DFT results

When $\mathrm{v_{Zr}}^{×}$ in cubic ZrNi$_4$Ga [F$\bar{4}$3m] (24-atom cell, from the pure elements) is calculated with r2SCAN meta-GGA, the E$_{form}$ is 3.10 eV. We ran HSE06 hybrid DFT on $\mathrm{v_{Ti}}^{×}$ (7-fold site) in rhombohedral Ti$_4$Ir$_2$Co [R$\bar{3}$m] (28-atom cell, from the pure elements) (remark: doubtful: it includes the strain energy of another functional's geometry) and found that its E$_{form}$ is 3.31 eV. We ran MS0 on a neutral N vacancy in Zr3IrN [Cmcm] (30-atom cell, from the pure elements) (remark: doubtful: it includes the strain energy of another functional's geometry) and found that its E$_{form}$ is 4.00 eV. When $\mathrm{v_{Pt}}^{×}$ (site 3 of 4) in tetragonal La$_2$MnPt$_9$ [P4/mmm] (24-atom cell, from the pure elements) is calculated with SevenNet-l3i5 (machine-learned potential), the E$_{form}$ is 0.90 eV.